DFT results

ordered Mo₃Sb₀.₅As₀.₅ (No. 200) by HSE12s (remark: doubtful: it includes the strain energy of another functional's geometry) → excess enthalpy over a mechanical mixture of Pm3̄n Mo₃As and Pm3̄n Mo₃Sb 24.62 meV per atom